Computed values

* SrFe2Cl8 [C2/c]: r²SCAN+U+rVV10 average partial charge on strontium by Bader partitioning 1.65 e, average partial charge on iron by Bader partitioning 1.60 e, average partial charge on chlorine by Bader partitioning -0.61 e
* LiSCN (lithium rhodanide) [Pnma, no. 62]: r2SCAN average partial charge on lithium by Bader partitioning 0.91 e, average partial charge on carbon by Bader partitioning 0.53 e, average partial charge on nitrogen by Bader partitioning -1.56 e, average partial charge on sulfur by Bader partitioning 0.12 e
* Rb6PaO6 [R-3]: r2SCAN average partial charge on rubidium by Bader partitioning 0.81 e, average partial charge on protactinium by Bader partitioning 2.85 e, average partial charge on oxygen by Bader partitioning -1.29 e
* Sr2LaSbO6 [Fm-3m, no. 225]: r2SCAN average partial charge on strontium by Bader partitioning 1.67 e, average partial charge on lanthanum by Bader partitioning 2.09 e, average partial charge on antimony by Bader partitioning 3.07 e, average partial charge on oxygen by Bader partitioning -1.41 e
* beta-chromium(III) arsenate: r²SCAN+U average partial charge on chromium by Bader partitioning 1.95 e, average partial charge on arsenic by Bader partitioning 2.85 e, average partial charge on oxygen by Bader partitioning -1.20 e
* AlNpF6 [Fm-3m]: r²SCAN+U average partial charge on aluminum by Bader partitioning 2.65 e, average partial charge on neptunium by Bader partitioning 2.43 e, average partial charge on fluorine by Bader partitioning -0.85 e
* La3HfAs4 [Cmmm, no. 65]: r²SCAN+rVV10 average partial charge on lanthanum by Bader partitioning 1.59 e, average partial charge on hafnium by Bader partitioning 1.84 e, average partial charge on arsenic by Bader partitioning -1.65 e
* Sn4SbTe5 [I4/m, no. 87]: r²SCAN+rVV10 average partial charge on tin by Bader partitioning 0.65 e, average partial charge on antimony by Bader partitioning 0.37 e, average partial charge on tellurium by Bader partitioning -0.60 e
* MnFe6Ge6 [Immm]: r2SCAN average partial charge on manganese by Bader partitioning 0.83 e, average partial charge on iron by Bader partitioning 0.15 e, average partial charge on germanium by Bader partitioning -0.29 e
* Y5Ga2Sn [I4/mcm, no. 140]: r2SCAN average partial charge on yttrium by Bader partitioning 1.39 e, average partial charge on gallium by Bader partitioning -2.13 e, average partial charge on tin by Bader partitioning -2.47 e
* BaCa2Mg2Ga2 [R-3m]: r2SCAN average partial charge on barium by Bader partitioning 1.19 e, average partial charge on calcium by Bader partitioning 1.24 e, average partial charge on magnesium by Bader partitioning 1.07 e, average partial charge on gallium by Bader partitioning -2.91 e
* CuSn2SeS3 [R-3m, no. 166]: r2SCAN average partial charge on copper by Bader partitioning 0.58 e, average partial charge on tin by Bader partitioning 1.41 e, average partial charge on selenium by Bader partitioning -0.72 e, average partial charge on sulfur by Bader partitioning -0.89 e
* RbBe2(BO3)F2 (rubidium beryllium fluoroborate) [R32, no. 155]: r2SCAN average partial charge on rubidium by Bader partitioning 0.92 e, average partial charge on beryllium by Bader partitioning 1.77 e, average partial charge on boron by Bader partitioning 2.42 e, average partial charge on oxygen by Bader partitioning -1.69 e, average partial charge on fluorine by Bader partitioning -0.90 e
* Ba3CaAu4 [P4/mmm, no. 123]: r2SCAN average partial charge on barium by Bader partitioning 1.22 e, average partial charge on calcium by Bader partitioning 1.41 e, average partial charge on gold by Bader partitioning -1.26 e
* MgCoCl4·8H2O [P-1, no. 2]: r²SCAN+U+rVV10 average partial charge on magnesium by Bader partitioning 1.78 e, average partial charge on cobalt by Bader partitioning 1.36 e, average partial charge on oxygen by Bader partitioning -1.26 e, average partial charge on hydrogen by Bader partitioning 0.62 e, average partial charge on chlorine by Bader partitioning -0.73 e
* double perovskite Ca2LaRuO6: r2SCAN average partial charge on calcium by Bader partitioning 1.59 e, average partial charge on lanthanum by Bader partitioning 2.10 e, average partial charge on ruthenium by Bader partitioning 2.15 e, average partial charge on oxygen by Bader partitioning -1.24 e